Simulation summary

Crystal	Space group	Case	lab value	Theory	Calculated largest spacing between adjacent energy levels near the Fermi level [eV]	Calculated energy separation between the highest filled and lowest empty states [eV]
BaPbSn2O6	Amm2	-	-	HSE06@PBE	2.710	2.710
triclinic In4AsPO10	P1	neutral In vacancy (site 4 of 4), 32 atoms per supercell	-	DFT (PBEsol)	0.834	0.000
ZrO2	P42/nmc	F substituting for O, 1 in 16	undoped ZrO2 (tetragonal, P42/nmc): band gap = 5.8 eV	AM05	3.916	0.000
trigonal GaCu2ScO4	P-3m1	-	-	r2SCAN0	3.596	3.596